DFT results

We ran HSE on neutral Hf<sub>Si</sub> (next to 3 Hf, 1 Nb, 9 Si and 1 Ti) in Hf<sub>2</sub>TiNbSi<sub>8</sub> in No. 21 (36-atom simulation cell) and found that its density of states within about 0.4 eV of the Fermi level is 0.264 states/eV per atom.
We ran r2SCAN-L on Bi substituting for Pt (site 5 of 5) in Pt5Se9Te in P1 (1 in 10) and found that its density of states within about 0.4 eV of the Fermi level is 0.226 states/eV per atom.
We ran HSEsol on MgNi2Si2 in I4/mmm and found that its density of states within about 0.4 eV of the Fermi level is 0.374 states/eV per atom.
When Pb<sub>Sn</sub> in Fe<sub>2</sub>CoSn in No. 216 (substituted fraction x = 1/8) is calculated with BEEF-vdW, the density of states within about 0.4 eV of the Fermi level is 0.769 states/eV per atom, the spin polarisation near the Fermi level is -35.43 %, the net spin moment of the cell is 44.77 μB and the largest spin moment on one atom is 2.735 μB.
When NaBa3Ru2O9 in P-3m1 is calculated with HLE17, the density of states within about 0.4 eV of the Fermi level is 0.711 states/eV per atom.
We ran vdW-DF3-opt2 on Mg<sub>3</sub>Y<sub>3</sub>Au<sub>2</sub>Al in No. 189 and found that its density of states within about 0.4 eV of the Fermi level is 0.658 states/eV per atom.
We ran r2SCAN+SOC on neutral V<sub>Sc</sub> in Mg<sub>2</sub>Sc<sub>2</sub>Au<sub>2</sub>AgZn in No. 115 (32-atom simulation cell) and found that its density of states within about 0.4 eV of the Fermi level is 0.511 states/eV per atom.
When a neutral Rh vacancy (8-fold site) in MnRh3Zn4 in P4/mmm (32-atom cell) is calculated with r²SCAN, the density of states within about 0.4 eV of the Fermi level is 0.399 states/eV per atom, the spin polarisation near the Fermi level is -18.17 %, the net spin moment of the cell is 16.44 μB and the largest spin moment on one atom is 3.997 μB.
When Hf<sub>2</sub>Nb<sub>2</sub>In in No. 139 is calculated with LDA, the density of states within about 0.4 eV of the Fermi level is 0.907 states/eV per atom.
We ran HSE12 on ZrSnPt<sub>3</sub>Se<sub>10</sub> in No. 156 and found that its density of states within about 0.4 eV of the Fermi level is 0.063 states/eV per atom.
We ran LDA on neutral In<sub>i</sub> in In<sub>2</sub>Te in No. 164 (54-atom simulation cell) (remark: doubtful) and found that its density of states within about 0.4 eV of the Fermi level is 0.312 states/eV per atom.
When neutral V<sub>Y</sub> (site 2 of 3) in Y<sub>4</sub>As<sub>3</sub>Te in No. 47 (32-atom simulation cell) is calculated with LDA, the density of states within about 0.4 eV of the Fermi level is 0.198 states/eV per atom.
When neutral Ti<sub>Cr</sub> in Ti<sub>2</sub>CrMoC<sub>4</sub> in No. 2 (32-atom simulation cell) is calculated with GGA-PBEsol, the density of states within about 0.4 eV of the Fermi level is 0.388 states/eV per atom, the spin polarisation near the Fermi level is 0.73 %, the net spin moment of the cell is 0.909 μB and the largest spin moment on one atom is 0.859 μB.
When a neutral Hf-on-Ti antisite in Hf5ZrTi2N4 in P1 (36-atom cell) is calculated with GGA-PBEsol, the density of states within about 0.4 eV of the Fermi level is 0.458 states/eV per atom.
We ran MS1 on Mg<sub>Au</sub> in Ni<sub>2</sub>AuSn<sub>4</sub> in No. 166 (substituted fraction x = 1/4) and found that its density of states within about 0.4 eV of the Fermi level is 0.363 states/eV per atom.
When IrSn<sub>2</sub> in No. 225 is calculated with LDA, the density of states within about 0.4 eV of the Fermi level is 0.431 states/eV per atom.
We ran HSE12s on HfZrMoN3 in P63mc and found that its density of states within about 0.4 eV of the Fermi level is 0.414 states/eV per atom.
When Bi<sub>Sb</sub> (next to 2 Y and 4 Zr) in Y<sub>2</sub>ZrSb<sub>3</sub> in No. 139 (substituted fraction x = 1/15) is calculated with HSE, the density of states within about 0.4 eV of the Fermi level is 0.297 states/eV per atom.
When Ba<sub>3</sub>ScNb<sub>2</sub>O<sub>9</sub> in No. 164 is calculated with MS-PBEl, the density of states within about 0.4 eV of the Fermi level is 0.214 states/eV per atom.
When Pt substituting for Ir (5-fold site) in LaIr2SnGe in Cmme (1 in 12) is calculated with LDA, the density of states within about 0.4 eV of the Fermi level is 0.561 states/eV per atom.
When a neutral Rh vacancy (site 2 of 3) in La2Rh4AuAs3 in P-4m2 (30-atom cell) is calculated with r²SCAN, the density of states within about 0.4 eV of the Fermi level is 0.542 states/eV per atom.
When Hf<sub>2</sub>TlC MAX phase is calculated with mBEEF, the density of states within about 0.4 eV of the Fermi level is 0.260 states/eV per atom.
When TaPtSi in No. 216 is calculated with mBEEF, the density of states within about 0.4 eV of the Fermi level is 1.010 states/eV per atom.
We ran r²SCAN on Rh3Ni3Cu2Al8 in P4/mmm and found that its density of states within about 0.4 eV of the Fermi level is 0.368 states/eV per atom.
When Y<sub>2</sub>Ru<sub>3</sub>Cu in No. 166 is calculated with LDA, the density of states within about 0.4 eV of the Fermi level is 0.988 states/eV per atom.
We ran GGA-PBEsol on Cr2Ir in Fd-3m and found that its density of states within about 0.4 eV of the Fermi level is 0.811 states/eV per atom.
When Sc4AsTe4 in I4/m is calculated with WC, the density of states within about 0.4 eV of the Fermi level is 0.426 states/eV per atom.
We ran rVV10 on P substituting for S (site 1 of 4) in SnMoS2Se2 in P1 (1 in 12) and found that its density of states within about 0.4 eV of the Fermi level is 0.352 states/eV per atom.
We ran HSE on SrY<sub>3</sub>Co in No. 166 and found that its density of states within about 0.4 eV of the Fermi level is 1.028 states/eV per atom.
When LaNi<sub>6</sub>Si<sub>4</sub> in No. 187 is calculated with GGA-PBEsol, the density of states within about 0.4 eV of the Fermi level is 0.568 states/eV per atom.
We ran HISS on HfCuAl<sub>2</sub> in No. 123 and found that its density of states within about 0.4 eV of the Fermi level is 0.264 states/eV per atom.
When neutral C<sub>i</sub> in LaCoBC in No. 129 (32-atom simulation cell) is calculated with r²SCAN, the density of states within about 0.4 eV of the Fermi level is 0.561 states/eV per atom, the spin polarisation near the Fermi level is -54.79 %, the net spin moment of the cell is 6.167 μB and the largest spin moment on one atom is 0.996 μB.